Calculations on Ge2Ir2Nd [P4/nmm] with r2SCAN yield a free-carrier plasma frequency of 3.97 eV, a r.m.s. Fermi speed of 4.73 ×10⁵ m/s, a resistivity–mean free path product (ρλ) of 16.1 ×10⁻¹⁶ Ω m², a lowest plasma frequency ωp of 2.12 eV, a maximum plasma frequency of 4.62 eV and a ρ0λ along the best axis of 12.2 ×10⁻¹⁶ Ω m².
Calculations on SbSc5 [Cmmm] with r2SCAN yield a total spin magnetic moment with spin-orbit coupling of 3.43 μB per formula unit.
Calculations on Br6RbSrTm [P-31c] with r2SCAN+rVV10 yield a shortest Tm–Br distance of 2.76 Å, a shortest Sr–Br distance of 3.03 Å and a shortest Rb–Br distance of 3.37 Å.
With r2SCAN+U, we obtain for BaSr7Mn3Ti5O24 [Cm] an average Ba Bader charge of 1.56 e, an average Sr Bader charge of 1.63 e, an average Mn Bader charge of 2.02 e, an average Ti Bader charge of 2.37 e and an average O Bader charge of -1.29 e.
Calculations on BIrSr [Cmce] with r2SCAN yield an electric field gradient Vzz at Sr of -6.44 ×10²¹ V/m², a Sr-site field-gradient asymmetry parameter of 0.32, a Sr quadrupolar coupling constant CQ (absolute value) of 47.5 MHz, a position of the highest-frequency peak in the strontium NQR spectrum of 7.85 MHz, an electric field gradient Vzz at B of -1.98 ×10²¹ V/m² and a B-site field-gradient asymmetry parameter of 0.97.
Calculations on C30H28N2O14Zn3 [P-1] with r2SCAN+rVV10 yield a shear modulus of 9.9 GPa, an E-modulus of 26.2 GPa, a Poisson's ratio (μ) of 0.32, a density of 1.82 g/cm3, a bulk modulus (K) of 17.6 GPa and a universal anisotropy index (5G_V/GR + KV/KR − 6) of 4.3.
Calculations on B2Ir5Sc2Ta [P4/mbm] with r2SCAN yield an unscreened free-electron (Drude) plasma energy of 4.60 eV, a minimum unscreened ħω_p over polarizations of 1.13 eV, a ħω of the lowest plasmon of 21.52 eV, a total solar absorptance of an opaque surface of 44 %, a T_lum (film thickness 10 nm) of 18 % and a width of the hyperbolic region of 1.25 eV.
Calculations on AgSe8V4 [C2/m] with r2SCAN yield a fractional change in magnetic moment per fractional change in volume of 0.20 and a bulk modulus (K) of 36.4 GPa.
Calculations on Hf3P4Sc [P2/c] with r2SCAN yield a N(EF) including spin-orbit coupling of 0.34 per eV per atom and a cohesive energy Ec including the spin-orbit interaction of 5.92 eV per atom.
Calculations on Ba2Pd [Pnnm] with r2SCAN yield a N(EF) of 0.33 per eV per atom.
With r2SCAN+rVV10, we obtain for H2STl2 [C2/m] a closest H–H contact distance of 0.75 Å and a shortest Tl–S distance of 2.88 Å.
Calculations on Hf2MnZn [P4/mmm] with r2SCAN yield an imaginary part of the dielectric constant due to interband transitions at 0.5 eV of 50, an imaginary part of the dielectric constant due to interband transitions at 0.75 eV of 16, an imaginary part of the dielectric constant due to interband transitions at 1 eV of 12, an imaginary part of the dielectric constant due to interband transitions at 1.25 eV of 11, an imaginary part of the dielectric constant due to interband transitions at 1.5 eV of 15 and an imaginary part of the dielectric constant due to interband transitions at 2 eV of 23.
Calculations on Mg5Y4 [I4/mmm] with r2SCAN yield a mean Bader atomic volume of yttrium of 25.6 Å³ and a mean Bader atomic volume of magnesium of 28.3 Å³.
With r2SCAN, we obtain for La2IrPd3Ga4 [P-4m2] a n(La 5d) per atom summed over filled states of 2.0, an EF-referenced center of mass of the occupied La 5d partial DOS of -2.62 eV, a n(La 4f) per atom summed over filled states of 0.2, an EF-referenced center of mass of the occupied La 4f partial DOS of -1.92 eV, a n(Ir 5d) per atom summed over filled states of 8.1 and an EF-referenced center of mass of the occupied Ir 5d partial DOS of -2.73 eV.
Calculations on β-BiKP2Se6 with r2SCAN+rVV10 yield a Bi quadrupolar coupling constant CQ (absolute value) of 89.1 MHz and a position of the highest-frequency peak in the bismuth NQR spectrum of 14.2 MHz.
Calculations on As2FeZr [P4/nmm] with r2SCAN yield an atomic volume of 16.9 Å^3/atom.
Calculations on AsBa4ClI2 [P2/m] with r2SCAN+rVV10 yield a N(EF) of 0.46 per eV per atom.
With r2SCAN, we obtain for CsF6NaNb [P-31c] a mh* (ab plane) of 46 m₀.
With r2SCAN, we obtain for CaPd3Sn2 [P6/mmm] an atomic volume of 20.7 Å^3/atom.
Calculations on Hg2ILi [Cmcm] with HSE06 yield a calculated band-gap energy of 0.00 eV.
With r2SCAN, we obtain for HfWMn [Imma] a C11 of 321 GPa, a C12 of 108 GPa, a C13 of 101 GPa, a C22 of 376 GPa, a C23 of 140 GPa and a C33 of 272 GPa.
Calculations on PtSSe [P3m1] with r2SCAN+rVV10 shifted to the HSE06 gap yield an ordinary refractive index at 589 nm of 6.05 and a c-axis refractive index at 589 nm of 3.62.
With r2SCAN, we obtain for Al8Cu4Er [I4/mmm] an average Er Bader charge of 1.39 e, an average Cu Bader charge of -1.52 e and an average Al Bader charge of 0.58 e.
Calculations on Al6Pd4Sr [P-6m2] with r2SCAN yield a C11 of 175 GPa, a C12 of 85.4 GPa, a C13 of 82.1 GPa, a C33 of 187 GPa and a C44 of 52.5 GPa.